Simulation summary

| crystal | case | method | remark | calculated band centre of the In p gap band above the VBM [eV] | calculated bottom of the In p level in the gap, above the valence band edge [eV] | calculated top of the in-gap In p band, measured from the valence band maximum [eV] | occupied fraction of the In p-like level inside the energy gap [%] | indium share of the indium p level in the band gap [%] |
|---|---|---|---|---|---|---|---|---|
| diamond (Fd-3m) with In on 3.12% of the C sites (5.5×10²¹ cm⁻³) | periodic array of neutral dopants, at the undoped r2SCAN lattice, no spin-orbit coupling | TASK on r2SCAN geometries | not checked against measurements; its carriers are neither clearly free nor bound; the valence band edge is ill-defined | 0.23 | -0.14 | 0.73 | 100 | 28 |